Compound; Symmetry; System; Theory; Remark; Result; lab value
IrPtSi2; Pmn21; -0.75% uniaxial strain along [010]; DFT-r2SCAN; -; D(E) averaged from about 0.2 eV below to about 0.2 eV above EF 0.121 states/eV per atom; -
PtGe; P-3m1; -; SCAN; doubtful: it relaxed to a cell whose proportions differ from the given one's by over 8%; D(E) averaged from about 0.2 eV below to about 0.2 eV above EF 0.385 states/eV per atom; -
Ge3Si2; R3m; -2.4% (0001) biaxial strain, out-of-plane dimension fixed; DFT-PBE; -; "strain energy 16.41 meV atom⁻¹; average in-plane stress (σxx + σyy)/2 (tensile > 0) -5.052 GPa"; -
magnesium beryllium arsenide MgBe2As2; P-3m1; -; HSE06@PBE; -; computed energy band gap 0.92 eV; -
titania; P6222; -; RPBE; -; computed lowest direct bandgap 3.374 eV; TiO2 (anatase, I41/amd): smallest direct gap = 3.5 eV
yttrium scandium aluminum nitride Y2ScAlN4; R-3m; -; PBE0; -; computed energy band gap 1.84 eV; -
intermetallic Au3CuNi2Sn2; Amm2; -; PET-OMat-S (machine-learned potential); -; cell volume per atom 17.2 A^3/atom; -
NaOH; R3m; +1.5% shear strain between [0001] and [11-20]; HSEsol; -; computed lowest direct bandgap 5.154 eV; -
tin lead germanide SnPb2Ge3; I-4m2; -; MACE-MPA-0 (machine-learned potential); without LO-TO splitting; highest Γ-point phonon frequency 170 cm-1; -
Ru4NiSi10; I4/m; -; MACE-MPA-0 (machine-learned potential); -; cell volume per atom 14.3 A^3/atom; -
marcasite-type osmium diphosphide; -; uniaxial strain ∥ [100]: +2%; DFT-r2SCAN; without LO-TO splitting; highest Γ-point phonon frequency 531 cm-1; -
gadolinium iridium rhodium germanide Gd4Ir6RhGe6; Im-3m; -; PBE+U; -; ΔHf -0.81 eV/atom; -
zirconium diselenide; -; atomically thin sheet; DFT-HSE06; -; CBM depth below vacuum 4.94 eV; -
Lu2Ge2O5; P-3m1; at a pressure of 1.5 GPa; DFT-PBE; -; "a 3.390 angstrom; average distance from each atom to its closest neighbor 2.264 angstrom; distance from germanium to the closest atom in its first coordination shell 2.389 angstrom; largest Ge–ligand distance in the first coordination shell 2.414 angstrom"; -
Li2H2SbCl; Pm; -; PET-OMat-S (machine-learned potential); -; ΔHf -0.59 eV/atom; -
cadmium platinum selenide CdPtSe2; P-3m1; -; DFT-PBE; -; "theoretical density 7.467 g/cm^3; average distance from each atom to its closest neighbor 2.814 angstrom; a 3.739 angstrom; lattice parameter c 8.548 angstrom; mean Cd-site bond distance (CN = 8) 3.674 angstrom"; -